{"formula": "FeMnCaSi2(100) slab", "sg": "I-4m2", "case": "5.8 Å slab", "xc": "HISS", "N(E) within ~0.2 eV of EF [states/eV per atom]": 0.244, "degree of spin polarisation around EF [%]": 21.99, "max. atomic spin moment ms [Bohr magnetons]": 3.939}
{"formula": "L21 InPt2Sc(110) slab", "case": "9.2 Å slab", "xc": "PBEsol", "N(E) within ~0.2 eV of EF [states/eV per atom]": 0.406}
{"formula": "TlPdGd", "sg": "P-62m", "xc": "PBEsol", "N(E) within ~0.2 eV of EF [states/eV per atom]": 0.748, "degree of spin polarisation around EF [%]": -12.08, "max. atomic spin moment ms [Bohr magnetons]": 7.018}
{"formula": "La3ZnIn2", "sg": "P-3m1", "case": "(10-10) surface, 4.7 Å film", "xc": "r²SCAN+D3(BJ)+SOC", "N(E) within ~0.2 eV of EF [states/eV per atom]": 0.966}
{"formula": "Co3La3Sb(0001) slab", "sg": "P63/m", "case": "8.5 Å slab", "xc": "PBEsol", "N(E) within ~0.2 eV of EF [states/eV per atom]": 0.820, "max. atomic spin moment ms [Bohr magnetons]": 0.000}
{"formula": "Sn3Ge2Si", "sg": "Cm", "xc": "mBEEF", "N(E) within ~0.2 eV of EF [states/eV per atom]": 0.005}
{"formula": "Ni3PtSc4(11-20) slab", "sg": "R-3m", "case": "6.7 Å slab", "xc": "HSE06", "remark": "doubtful", "N(E) within ~0.2 eV of EF [states/eV per atom]": 0.576}
{"formula": "GaTi3(111) slab", "sg": "Pm-3m", "case": "11.5 Å slab", "xc": "HISS", "N(E) within ~0.2 eV of EF [states/eV per atom]": 0.862}
{"formula": "Ti2FeSi2(100) slab", "sg": "P4/mbm", "case": "9.0 Å slab", "xc": "r2SCAN", "remark": "doubtful", "N(E) within ~0.2 eV of EF [states/eV per atom]": 0.613, "degree of spin polarisation around EF [%]": -9.54, "max. atomic spin moment ms [Bohr magnetons]": 2.622}
{"formula": "Ni5AsTe2", "sg": "I4/mmm", "xc": "rMS-RPBEl", "N(E) within ~0.2 eV of EF [states/eV per atom]": 0.679}
{"formula": "SnHf8", "sg": "I4/mmm", "xc": "HSE06", "N(E) within ~0.2 eV of EF [states/eV per atom]": 0.706}
{"formula": "NiIrY2(010) slab", "sg": "Amm2", "case": "5.8 Å slab", "xc": "MGGAC", "N(E) within ~0.2 eV of EF [states/eV per atom]": 0.901}
{"formula": "Ca4Sr3Ba2(001) slab", "sg": "C2/m", "case": "8.6 Å slab", "xc": "HSE06", "N(E) within ~0.2 eV of EF [states/eV per atom]": 1.201}
{"formula": "RuWB4(11-20) slab", "sg": "P-6m2", "case": "7.3 Å slab", "xc": "r2SCAN", "N(E) within ~0.2 eV of EF [states/eV per atom]": 0.461}
{"formula": "Sr3Ca4Zn", "sg": "P4/mmm", "xc": "BEEF-vdW", "N(E) within ~0.2 eV of EF [states/eV per atom]": 1.247}
{"formula": "RhSn2", "sg": "Fm-3m", "case": "(311) surface, 11.4 Å film", "xc": "r²SCAN+SOC", "N(E) within ~0.2 eV of EF [states/eV per atom]": 0.448}
{"formula": "AlPt5(10-10) slab", "sg": "P-62m", "case": "12.4 Å slab", "xc": "PBEsol", "N(E) within ~0.2 eV of EF [states/eV per atom]": 1.082}
{"formula": "ordered Mg0.2Zn0.8Zr(101) slab", "sg": "P4/mmm", "case": "13.0 Å slab", "xc": "HSE06", "N(E) within ~0.2 eV of EF [states/eV per atom]": 0.538}
{"formula": "InCo2Nb2(101) slab", "sg": "P4/mbm", "case": "8.4 Å slab", "xc": "r2SCAN", "N(E) within ~0.2 eV of EF [states/eV per atom]": 0.799}
{"formula": "BaAu2VSe4", "sg": "I222", "xc": "BEEF-vdW", "N(E) within ~0.2 eV of EF [states/eV per atom]": 0.375, "degree of spin polarisation around EF [%]": 98.66, "max. atomic spin moment ms [Bohr magnetons]": 1.109}
{"formula": "YMg2As2", "case": "(11-20)-oriented film, thickness t ≈ 11 Å (ordered-cell indices), Al substitution at the outermost Mg sites", "xc": "HSE06", "N(E) within ~0.2 eV of EF [states/eV per atom]": 0.190}
{"formula": "La3P2S(11-20) slab", "sg": "P-3m1", "case": "6.3 Å slab", "xc": "HSE06", "N(E) within ~0.2 eV of EF [states/eV per atom]": 0.347}
{"formula": "InNi2Zr2(110) slab", "sg": "Cmmm", "case": "15.0 Å slab", "xc": "r2SCAN", "N(E) within ~0.2 eV of EF [states/eV per atom]": 0.778}
{"formula": "MgRhSb", "sg": "F-43m", "xc": "r²SCAN-L", "N(E) within ~0.2 eV of EF [states/eV per atom]": 0.594, "mean Fermi velocity ⟨vF⟩ [10⁵ m/s]": 7.089}